First-principles data

PBEsol+DMFT gives a neutral silver-on-tellurium antisite defect (Ag<sub>Te</sub>) (4-fold site) in tetragonal AgV<sub>4</sub>Te<sub>8</sub> (I-4m2) (periodic cell with 26 atoms) a largest long-lived d-shell local moment in the paramagnetic state of 1.788 μB and a largest instantaneous d-electron local moment of 2.465 μB.
PBEsol+DMFT gives a neutral N interstitial in MnPt5P (P4/mmm) (28-atom cell) a largest long-lived d-shell local moment in the paramagnetic state of 4.107 μB and a largest instantaneous d-electron local moment of 4.186 μB.